Simulation summary

Q: What does harmonic transition-state theory on optB88-vdW//rev-vdW-DF2 give for the reaction HCOOH* → HCO* + OH* on Rh(111) precovered with 1.3 hfac per nm² (1.57 nm² cell, hfac: hexafluoroacetylacetonate) (remark: the same calculation in rev-vdW-DF2 missed its lab check on clean surfaces' barriers; the barrier may be too high, as the path starts above the reactants' lowest state; any barrier to entering the layer is left out)?
A: The decadic logarithm of the reactive sticking coefficient at 300 °C in the absence of blocking by the layer is -1.2.

Q: What does harmonic transition-state theory on rev-vdW-DF2 give for the dissociation of adsorbed (CH3)2NNH2 into adsorbed CH3N(CH2)NH2 and H on CH3-precovered Ru(0001) (5.9 CH3 per nm²) (in-plane cell area 1.02 nm²) (remark: this method missed its lab check on clean surfaces' barriers; any barrier to entering the layer is left out; may be too fast, as any rise to the separated fragments isn't counted)?
A: The decadic logarithm of the reactive sticking coefficient at 300 °C in the absence of blocking by the layer is -1.5.

Task: estimate the harmonic transition-state theory on optB88-vdW//rev-vdW-DF2 result for the dissociation of adsorbed N2H4 to adsorbed NH2NH and H on Mo(110) with 2.3 preadsorbed acetylacetonate ligands per nm² (1.75 nm² cell, acac: acetylacetonate) (remark: the same calculation in rev-vdW-DF2 missed its lab check on clean surfaces' barriers; the layer has a lower arrangement that the search missed; any barrier to entering the layer is left out).
Answer: decadic logarithm of the reactive sticking coefficient at 300 °C in the absence of blocking by the layer 0.0

Task: estimate the harmonic transition-state theory on optB88-vdW//rev-vdW-DF2 result for the loss of one H atom from adsorbed CH3OH to the Ir(211) surface, leaving CH3O* and H*, at a fluorine precoverage of 12.8 atoms per nm² (in-plane cell area 1.09 nm²) (remark: the same calculation in rev-vdW-DF2 missed its lab check on clean surfaces' barriers; the barrier may be far too high, as the path may not begin at the reactant's lowest pose; any barrier to entering the layer is left out).
Answer: decadic logarithm of the reactive sticking coefficient at 300 °C in the absence of blocking by the layer -5.3